Calculated properties

compound & space group & theory & V/N [Å^3/atom] \\
\hline
TiRhAgAl & I-4m2 & DFT (LDA) & 14.6 \\